Calculated properties

Experiment gives CdO (Fm-3m) a mean surface energy of 0.5 J/m² (rough surface enthalpy from heat of dissolution of powder, heat of solution calorimetry).
Q: What does DFT (LDA) give for the (001) B1 CdO surface (11.8 Å thick film) (remark: doubtful: it includes the strain energy of another functional's geometry)?
A: The surface energy per unit area is 0.86 J/m^2.

Task: estimate the PBE0@PBE result for the (001) Al₄GeO₈ surface [C2/m] (15.1 Å thick film).
Answer: ionization potential (IP) 8.35 eV

Q: What does SevenNet-0 (machine-learned potential) give for ordered Ge₀.₅Sn₀.₅O₂ [C2]?
A: The V/N is 19.4 Å3/atom.

Q: What does DFT (PBE) give for Ge2SnSi3N8 [Cm]?
A: The V/N is 9.9 Å3/atom.

Task: estimate the DFT (LDA) result for Zr2CoNiSi4 [Pm] (remark: doubtful: it includes the strain energy of another functional's geometry).
Answer: formation energy per atom -0.62 eV/atom

Task: estimate the PBE+D3(BJ) result for WMo₃S₆Se₂ [P3m1].
Answer: length of lattice vector a 3.180 Å and length of lattice vector c 24.53 Å

Q: What does HSE06@PBE give for a 2D sheet of ordered WSe₁.₅S₀.₅ [Cm] (2-layer slab) (remark: doubtful)?
A: The electron affinity is 3.35 eV.

Task: estimate the PBEsol+D3(BJ) result for an As atom occupying a Se lattice site in ordered MgS₀.₅Se₀.₅ [P4̄m2] (substitution level 1/8).
Answer: total magnetic moment per cell 1 μB and maximum local spin moment 0.288 μB

Task: estimate the rev-vdW-DF2 result for a sheet of Fe2AsCl [P4mm] (2 layers).
Answer: net magnetic moment μ 1.17 μB/atom

Task: estimate the vdW-DF-cx result for the (11-20) surface of AuAlTe2 [R3m] (8.9 Å film).
Answer: ionization potential (IP) 5.16 eV

Experiment gives bulk HfO2 (phase not stated) a band gap of 5.8 eV (approximate).
Task: estimate the HSE06@PBE result for the (100) tetragonal HfO₂ surface (5.4 Å thick film).
Answer: calculated band gap 4.29 eV

Task: estimate the DFT (PBE) result for a Pb atom occupying a Hf lattice site in HfZr₂N₃ [I4/mmm] (substitution level 1/5).
Answer: length of lattice vector a 3.268 Å, length of lattice vector c 13.90 Å, mean dopant–neighbour distance over the 6 closest atoms 2.491 Å and lattice volume change on a per-atom basis 3.270 %

Q: What does DFT (r2SCAN) give for BaFe₂PbO₆ [P4/mmm]?
A: The density of states within about 0.4 eV of the Fermi energy is 0.199 states/eV per atom, the electron spin polarization in an energy window around EF is 20.84 % and the maximum local spin moment is 3.373 μB.

Task: estimate the DFT (LDA) result for a neutral Zr-on-Ti antisite defect in ZrTi₂N₃ [P3̄m1] (24-atom simulation cell).
Answer: density of states within about 0.4 eV of the Fermi energy 0.376 states/eV per atom

Task: estimate the DFT (PBE) result for the (010) ordered Hf₀.₅Zr₀.₅N surface [C2/m] (6.5 Å thick film).
Answer: mean NN distance 2.155 Å, slab thickness between the outermost nuclei 4.672 Å and shortest interatomic distance d_min 2.114 Å

Task: estimate the PBE+D3(BJ) result for the (11-20) surface of InGaZnO4 [R3m] (5.0 Å film) (remark: doubtful: it includes the strain energy of another functional's geometry).
Answer: surface energy per unit area 1.36 J/m^2

Task: estimate the r2SCAN+D3(BJ) result for a P atom occupying a S lattice site (next to 3 Mo) in MoVS₄ [P6̄m2] (substitution level 1/16).
Answer: density of states within about 0.4 eV of the Fermi energy 0.291 states/eV per atom, electron spin polarization in an energy window around EF -27.94 %, total magnetic moment per cell 3.673 μB and maximum local spin moment 0.856 μB

Task: estimate the PBE+D3(BJ) result for Te [C2] (ε_biaxial = -2%, strain plane (112̄0)).
Answer: length of lattice vector a 7.316 Å, lattice constant b 4.389 Å and length of lattice vector c 5.855 Å

Task: estimate the DFT (PBE) result for a (110) thin film of NiAl (t ≈ 10 Å, outermost Al atoms replaced with Sn).
Answer: calculated band gap 0.00 eV

Q: What does r2SCAN+D3(BJ) give for a 2D sheet of tetragonal BiOI (2-layer slab)?
A: The cleavage energy is 0.27 J/m^2.

Task: estimate the PET-OMat-S (machine-learned potential) result for a neutral Y vacancy defect in MgY₂Te₄ [P6̄m2] (supercell size: 28 atoms, reference: pure elements).
Answer: energy of formation 4.45 eV

Task: estimate the MACE-MPA-0 (machine-learned potential) result for TiIrO₃ [R3c].
Answer: VRH shear modulus G 61.62 GPa, VRH-averaged elastic modulus E 171.5 GPa, second-order elastic constant C11 341.2 GPa, second-order elastic constant C12 188.2 GPa, second-order elastic constant C13 239.4 GPa and second-order elastic constant C33 395.5 GPa

Q: What does DFT (PBE) give for the (112̄0) ordered ZnS₀.₅Se₀.₅ surface [R3m] (7.8 Å thick film)?
A: The surface energy per unit area is 0.42 J/m^2.

Q: What does AM05 give for CoNi [R3̄m]?
A: The calculated band gap is 0.00 eV.